{"formula": "clean (111) surface of iridium", "case": "surface Ir atom (bonded to H and 9 Ir, and to Si of the adsorbate; 0.2 Å above the adsorbate-free surface's top heavy atom; one of 3 alike) beside reacted SiH3(NMe2) (split into C2H6NSi (on Ir) and 3 × H (on Ir)), coverage 0.98 per nm²", "xc": "r2SCAN on r2SCAN+rVV10 geometries", "remark": "other products may be lower", "Bader charge of Ir (ground state) [e]": -0.43, "Bader charge of Ir (with the core hole, counting its charge) [e]": -0.54, "range of the initial-state Ir 4f7/2 shifts over the like atoms (highest less lowest) [eV]": 0.23}
{"formula": "free pair of neutral sulfur and lanthanum atoms", "case": "lowest electronic state found", "xc": "scalar-relativistic r2SCAN", "highest occupied orbital energy (2 Å apart) [eV]": -3.27, "highest occupied orbital energy (2.2 Å apart) [eV]": -3.52}
{"formula": "polar o-phase (Pca21) Hf0.5Zr0.5O2 (111) layer between two grounded Si-terminated CoSi2 (111) contacts", "case": "6 cation planes thick, ordered alloy, fluorite-type CoSi2 strained to fit the film, abrupt single-domain model, polarization counted from cubic fluorite", "xc": "PBEsol on r2SCAN+rVV10 geometries", "remark": "not checked against measurements", "out-of-plane electric field in the film (negative if it opposes the polarization) [MV/cm]": 0.2}
{"formula": "amorphous In-Ga-Zn oxide (In:Ga:Zn = 4:1:1)", "case": "In atom (bonded to 5 O at 2.08 to 2.18 Å), defect-free, quenched sample 1", "xc": "LAK on r2SCAN geometries", "remark": "such values missed their lab check, which had only other elements; a learned potential made the glass; the sign means little, as η is near 1", "quadrupole coupling C_Q of ¹¹⁵In [MHz]": 173}
{"formula": "gaseous AlMe(PH3)", "case": "name: methyl(phosphine)aluminium", "xc": "ωB97X-D3(BJ)", "Al-C distance [Å]": 2.016, "Al-P distance [Å]": 3.036, "C-Al-P angle [degrees]": 78}
{"formula": "reaction FeF(CO)4(g) → FeF(CO)3(g) + CO(g)", "xc": "B2GP-PLYP-D3(BJ)//ωB97X-D3(BJ)", "remark": "not checked against measurements; a ground state's spin is unsure; spin-contaminated", "bond dissociation energy at 0 K [eV]": 1.51}
{"formula": "amorphous multicomponent oxide with In, Ga and Zn cations in a mole ratio of 2:1:3", "case": "Ga atom (bonded to 5 O; to 4 O without the defect; 3.16 Å from the defect) at an O vacancy holding one H (charge -1; as H on metal; the missing O was bonded to 1 In and 2 Zn; nearest metals Zn at 1.9 Å, Zn at 2.2 Å, In at 2.4 Å, In at 2.8 Å and Zn at 3.1 Å)", "xc": "HSE06 on r2SCAN geometries", "remark": "such values missed their lab check; a learned potential made the glass; it may ionize in a larger cell; metals trap two of the electrons, and in HSE06 such forms are almost never as stable as charge +1", "quadrupole coupling C_Q of ⁷¹Ga [MHz]": 13.1}
{"formula": "La-incorporated HfO2/SiO2 on Si(001)", "case": "O atom (bonded to 2 Si at 1.65 to 1.66 Å with an angle of 140°; 1.7 Å from the defect's centre; at the Si/SiO2 interface at the channel's lower face) at a Si dangling bond (backed by two Si and one O) (charge 0; spin moment 1 μB; 0.4 Å into the Si from the Si/SiO2 interface at the channel's lower face) in a stack", "xc": "PBEsol ΔSCF on HSE06 geometries", "remark": "atoms' shifts narrowly missed their lab check; one small model of the interface", "initial-state part of the O 1s shift (relative to the same atom without the defect) [eV]": 0.10, "final-state (screening) part of the O 1s shift (relative to the same atom without the defect) [eV]": -0.19}